hydroxylated m-HfO2(001) slab with 7.6 bridge-bonded OH per nm² of surface, surface Hf atom (bonded to 6 O, and to Cl of the adsorbate; 1.1 Å below the adsorbate-free surface's top heavy atom) beside intact adsorbed MoO2Cl2, coverage 0.95 per nm² by r2SCAN ΔSCF on r2SCAN+rVV10 geometries (remark: its lab check passed, but had no case like this; less sure for a transition metal in a compound) → Hf 4f7/2 CLS relative to the substrate component -0.06 eV, Hf 4f7/2 CLS in the initial-state approximation, relative to the substrate peak -0.23 eV, final-state component of the Hf 4f7/2 CLS (referenced to the substrate line) 0.17 eV